Computed values

alpha-LaB3O6, NSP calculation
functional: DFT (PBE)
volumetric mass density: 4.10 g/cm^3
cohesion energy: 6.93 eV per atom
observed: LaB3O6 (C2/c): density = 4.219 g/cm³ (single crystal, calculated from X-ray cell)

SrPdF4 in P42/mmc
functional: r2SCAN+rVV10
volumetric mass density: 4.42 g/cm^3
energy above the lowest-energy combination of other phases: 99 meV per atom
cohesion energy: 4.42 eV per atom
observed: SrPdF4 (KBrF4 type, I4/mcm): density = 4.97 g/cm³ (pycnometry)

Rb2CoO3 in Cmcm, No. 63
functional: r2SCAN+U
volumetric mass density: 3.87 g/cm^3

La2Al3I15 in R32, No. 155
functional: DFT (r2SCAN)
volumetric mass density: 2.66 g/cm^3
energy above the lowest-energy combination of other phases: 18 meV per atom
cohesion energy: 3.04 eV per atom

HfNiSn half-Heusler
functional: DFT (PBE)
volumetric mass density: 10.30 g/cm^3
energy above the lowest-energy combination of other phases: -153 meV per atom
cohesion energy: 5.40 eV per atom
observed: density = 10.5 g/cm³ (AgAsMg type, powder, X-ray density)

NaAlH4 in I-4
functional: DFT (PBE)
volumetric mass density: 0.62 g/cm^3
cohesion energy: 2.37 eV per atom
observed: NaAlH4 (I41/a): density = 1.27 g/cm³ (powder, over 98% pure)

LiZnN in Pnma, No. 62
functional: r2SCAN+rVV10
volumetric mass density: 4.93 g/cm^3
energy above the lowest-energy combination of other phases: 42 meV per atom
cohesion energy: 3.08 eV per atom
observed: LiZnN (antifluorite type, F-43m): density = 4.61 g/cm³

K2Co2O5 in C2/c, No. 15
functional: r2SCAN+U
volumetric mass density: 3.26 g/cm^3

(H3O)CaF3 in R3c, No. 161
functional: DFT (PBE)
volumetric mass density: 2.31 g/cm^3
energy above the lowest-energy combination of other phases: 31 meV per atom
cohesion energy: 4.17 eV per atom

Li5Fe3O8 in P2/m, No. 10
functional: PBE+U
volumetric mass density: 3.80 g/cm^3

W2ReRh in Pmm2, No. 25, NSP calculation
functional: DFT (r2SCAN)
volumetric mass density: 18.12 g/cm^3
cohesion energy: 7.15 eV per atom
total DOS at the Fermi energy: 0.77 per eV per atom

Mn2OsVO6 in P1
functional: r2SCAN+U
volumetric mass density: 6.75 g/cm^3

PBrCl4 in P-43m, No. 215
functional: r2SCAN+D4
volumetric mass density: 2.16 g/cm^3
energy above the lowest-energy combination of other phases: 23 meV per atom

CsGaTe2 in C2/c, No. 15
functional: DFT (PBE)
volumetric mass density: 4.34 g/cm^3
energy above the lowest-energy combination of other phases: 14 meV per atom
cohesion energy: 2.78 eV per atom

SbF5 in P-1, No. 2
functional: r2SCAN+D4
volumetric mass density: 4.28 g/cm^3

Na2P3 in Fmmm, No. 69
functional: DFT (r2SCAN)
volumetric mass density: 2.10 g/cm^3
cohesion energy: 2.89 eV per atom

Ca2Co3O8 in P-1, No. 2
functional: r2SCAN+U+rVV10
volumetric mass density: 4.48 g/cm^3

Li4Ag2Ga in Cmmm, No. 65
functional: r2SCAN+rVV10
volumetric mass density: 4.31 g/cm^3
energy above the lowest-energy combination of other phases: 56 meV per atom
cohesion energy: 2.42 eV per atom
total DOS at the Fermi energy: 0.32 per eV per atom

Ti3O in Fddd, No. 70
functional: DFT (PBEsol)
volumetric mass density: 5.03 g/cm^3
total DOS at the Fermi energy: 0.78 per eV per atom

Tm3Pt4Al4 in Immm
functional: DFT (PBE)
volumetric mass density: 11.18 g/cm^3
energy above the lowest-energy combination of other phases: 17 meV per atom
total DOS at the Fermi energy: 0.61 per eV per atom

MnSn2Se3 in P21/m, No. 11
functional: DFT (r2SCAN)
volumetric mass density: 5.22 g/cm^3
cohesion energy: 3.47 eV per atom

Zr2OsPt in Amm2, No. 38
functional: DFT (r2SCAN)
volumetric mass density: 12.67 g/cm^3
energy above the lowest-energy combination of other phases: 159 meV per atom
cohesion energy: 7.05 eV per atom
total DOS at the Fermi energy: 0.73 per eV per atom

Sr3Si2As4 in C2/c, No. 15
functional: DFT (PBE)
volumetric mass density: 4.15 g/cm^3
energy above the lowest-energy combination of other phases: -45 meV per atom
cohesion energy: 3.71 eV per atom

Rb5AuSn4 in P-1, No. 2
functional: DFT (r2SCAN)
volumetric mass density: 4.05 g/cm^3
energy above the lowest-energy combination of other phases: 29 meV per atom
cohesion energy: 2.36 eV per atom

CuFeO(SO4) in C2/c
functional: r2SCAN+U
volumetric mass density: 4.28 g/cm^3

Ba2Ni2O5 in I41/amd, No. 141
functional: DFT (r2SCAN)
volumetric mass density: 5.73 g/cm^3

Sc2ClF5 in Amm2, No. 38
functional: r2SCAN+rVV10
volumetric mass density: 2.50 g/cm^3
cohesion energy: 5.73 eV per atom

CsLuTe2 in R-3m, No. 166
functional: r2SCAN+rVV10
volumetric mass density: 6.24 g/cm^3
energy above the lowest-energy combination of other phases: -73 meV per atom
cohesion energy: 4.17 eV per atom

CsFe2O3(OH) in P21
functional: DFT (PBE)
volumetric mass density: 3.54 g/cm^3
cohesion energy: 4.32 eV per atom

Cs2TeF6 in P-3m1, No. 164
functional: DFT (PBE)
volumetric mass density: 4.28 g/cm^3
cohesion energy: 3.68 eV per atom

HfV2H in P63/mmc, No. 194
functional: DFT (PBE)
volumetric mass density: 8.93 g/cm^3
energy above the lowest-energy combination of other phases: 75 meV per atom
cohesion energy: 4.98 eV per atom
total DOS at the Fermi energy: 1.36 per eV per atom

SrNi5GeSi2 in Cmcm, No. 63, NSP calculation
functional: DFT (r2SCAN)
volumetric mass density: 6.55 g/cm^3
cohesion energy: 4.76 eV per atom
total DOS at the Fermi energy: 0.47 per eV per atom